Computed values

compound, symmetry, case, method, remark, formation enthalpy [eV]
Sc2GaAl2N5, Imm2, "neutral Al-on-Sc antisite (site 1 of 2), 50-atom cell, from the pure elements", PET-OMat-S (machine-learned potential), -, 0.34
Pt₃RuSr₂Ge₄, P-4m2, "neutral native Pt interstitial, 30-atom supercell, referenced to the pure elements", r²SCAN, -, 1.56
AlAgSiTe₄, I-4, "neutral Te-on-Ag antisite defect, 35-atom supercell, referenced to the pure elements", r²SCAN, -, 2.11
Cd6ZnS2Se5, R3m, "neutral Cd vacancy (site 1 of 6), 42-atom cell, from the pure elements", r²SCAN+D4, doubtful: it includes the strain energy of another functional's geometry, 3.86